We ran WC on FeRuSi2 [No. 123] (remark: doubtful: it includes the strain energy of another functional's geometry) and found that its energy of mixing from FeSi and RuSi in the Pm-3m structure is 68.09 meV/atom.